Calculations on SrCaPb in Pnma (element: Sr) with r²SCAN yield a lowest frequency by r2SCAN among the optical phonons at the zone's centre and the waves that double the cell of 31 cm⁻¹.